We ran PBE0-D3(BJ) on the gas-phase reaction Cu(nacnac)(PMe3) → Cu(nacnac) + PMe3 (nacnac: N,N'-dimethyl-2,4-pentanediiminato) and found that its initial-state Cu-P bond length for the ligand that is lost is 2.135 angstrom, its summed Wiberg-Mayer bond order to the departing ligand is 0.50, its relaxed force constant of the dissociating bond is 161 N/m, its net Bader charge on the leaving group in the reactant is 0.16 e and its electronic bond dissociation energy without fragment relaxation is 183 kJ/mol.

When the gas-phase reaction CuCl(PEt3) → CuCl + PEt3 is calculated with PBE0-D3(BJ), the initial-state Cu-P bond length for the ligand that is lost is 2.146 angstrom, the summed Wiberg-Mayer bond order to the departing ligand is 0.52, the relaxed force constant of the dissociating bond is 168 N/m, the net Bader charge on the leaving group in the reactant is 0.29 e and the electronic bond dissociation energy without fragment relaxation is 246 kJ/mol.